Computed values

Q: What does DFT (r2SCAN) give for Hg4Po3Te in Pm-3m, No. 221?
A: The formation energy is 0.0 eV atom⁻¹.

Task: estimate the DFT (r2SCAN) result for the (111) NNi6Pd2 surface in Fm-3m, No. 225 (12.7 Å film).
Answer: density of electronic states g(E) within roughly 0.2 eV on either side of the Fermi level 1.260 states/eV per atom